At the r2SCAN+rVV10 shifted to the HSE06 gap level, Br2Cl4Cs2Pt (space group I4/mmm, No. 139) shows a theoretical absorption threshold measured from the band-gap energy of 0.70 eV, an optical absorption edge at 10 μm⁻¹ (direct transitions only) of 3.52 eV, a direct absorption coefficient at 589 nm of 0.00 per μm and an ideal PCE at 0.5 μm absorber thickness (direct transitions only) of 2.5 %.
According to r2SCAN shifted to the HSE06 gap, LiP3Zn4 (space group R-3m, No. 166) has a theoretical absorption threshold measured from the band-gap energy of 1.07 eV, an optical absorption edge at 10 μm⁻¹ (direct transitions only) of 2.47 eV, a direct absorption coefficient at 589 nm of 0.41 per μm and an ideal PCE at 0.5 μm absorber thickness (direct transitions only) of 9.7 %.
According to r2SCAN shifted to the HSE06 gap, Cu2O12S3 (space group C2/c, No. 15) has a theoretical absorption threshold measured from the band-gap energy of 0.06 eV, an optical absorption edge at 10 μm⁻¹ (direct transitions only) of 1.71 eV, a direct absorption coefficient at 589 nm of 52 per μm and an ideal PCE at 0.5 μm absorber thickness (direct transitions only) of 29.6 %.
According to r2SCAN shifted to the HSE06 gap, As2Fe3Ti2 (space group R3m, No. 160) has a theoretical absorption threshold measured from the band-gap energy of 0.10 eV, an optical absorption edge at 10 μm⁻¹ (direct transitions only) of 2.09 eV, a direct absorption coefficient at 589 nm of 11 per μm and an ideal PCE at 0.5 μm absorber thickness (direct transitions only) of 24.4 %.
According to r2SCAN+U+rVV10 shifted to the HSE06 gap, Cl4MnNa (space group C2/c, No. 15) has a theoretical absorption threshold measured from the band-gap energy of 0.09 eV, an optical absorption edge at 10 μm⁻¹ (direct transitions only) of 2.73 eV, a direct absorption coefficient at 589 nm of 0.00 per μm and an ideal PCE at 0.5 μm absorber thickness (direct transitions only) of 10.4 %.
According to r2SCAN shifted to the HSE06 gap, B6LiSi (space group Cmce, No. 64) has a theoretical absorption threshold measured from the band-gap energy of 0.53 eV, an optical absorption edge at 10 μm⁻¹ (direct transitions only) of 3.82 eV, a direct absorption coefficient at 589 nm of 0.00 per μm and an ideal PCE at 0.5 μm absorber thickness (direct transitions only) of 4.6 %.
At the r2SCAN shifted to the HSE06 gap level, K4O4Th (space group C2/m, No. 12) shows a theoretical absorption threshold measured from the band-gap energy of 0.20 eV, an optical absorption edge at 10 μm⁻¹ (direct transitions only) of 4.43 eV, a direct absorption coefficient at 589 nm of 0.00 per μm and an ideal PCE at 0.5 μm absorber thickness (direct transitions only) of 6.3 %.
At the r2SCAN+U shifted to the HSE06 gap level, Ca2MoO6U (space group R3, No. 146) shows a theoretical absorption threshold measured from the band-gap energy of 0.12 eV, an optical absorption edge at 10 μm⁻¹ (direct transitions only) of 2.85 eV, a direct absorption coefficient at 589 nm of 0.00 per μm and an ideal PCE at 0.5 μm absorber thickness (direct transitions only) of 8.4 %.